Computed values

tetragonal IrTlGe$_{4}$ in I4/mcm, No. 140 by DFT (r2SCAN) => magnetic moment per atom 0.0 Bohr magnetons per atom
cubic TlIn$_{3}$Cl$_{4}$ in Pm$\bar{3}$m, No. 221 by DFT-PBE => magnetic moment per atom 0.0 Bohr magnetons per atom
orthorhombic SrBiO$_{2}$I in Cmcm, No. 63 by DFT-PBE => magnetic moment per atom 0.0 Bohr magnetons per atom
hexagonal Mn$_{3}$BiSb in P$\bar{6}$m2, No. 187 by DFT (r2SCAN) => magnetic moment per atom 0.0 Bohr magnetons per atom
orthorhombic BaSrAuN in Cmcm, No. 63 by r²SCAN+rVV10 => magnetic moment per atom 0.0 Bohr magnetons per atom
monoclinic HgPdS$_{2}$ in P2$_{1}$/c, No. 14 by DFT (r2SCAN) => magnetic moment per atom 0.0 Bohr magnetons per atom
KTa(PO4)2 in C2/m by DFT (r2SCAN) => magnetic moment per atom 0.0 Bohr magnetons per atom
Gd2UO5 in R-3m by DFT (r2SCAN) => magnetic moment per atom 0.0 Bohr magnetons per atom
monoclinic Rb$_{2}$NaBa$_{2}$BiI$_{4}$ in P2/m, No. 10 by DFT (r2SCAN) => magnetic moment per atom 0.0 Bohr magnetons per atom
hexagonal Mg$_{2}$PtBe in P6$_{3}$/mmc, No. 194 by r²SCAN+rVV10 => magnetic moment per atom 0.0 Bohr magnetons per atom
orthorhombic ScNiBe in Cmcm, No. 63 by DFT (r2SCAN) => magnetic moment per atom 0.0 Bohr magnetons per atom
sulphohalite (Na$_{6}$(SO$_{4}$)$_{2}$ClF) by DFT (r2SCAN) => magnetic moment per atom 0.0 Bohr magnetons per atom
orthorhombic Ba$_{2}$MnScO$_{5}$ in Pmc2$_{1}$, No. 26 by r²SCAN+U => magnetic moment per atom 0.0 Bohr magnetons per atom
tetragonal Ta$_{4}$WPt$_{2}$Ge in I4/mcm, No. 140 by DFT (r2SCAN) => magnetic moment per atom 0.0 Bohr magnetons per atom
tetragonal MnZrN in P4/mmm, No. 123 by r²SCAN+rVV10 => magnetic moment per atom 0.5 Bohr magnetons per atom
tetragonal KCuVO$_{4}$ in I$\bar{4}$, No. 82 by DFT (r2SCAN) => magnetic moment per atom 0.0 Bohr magnetons per atom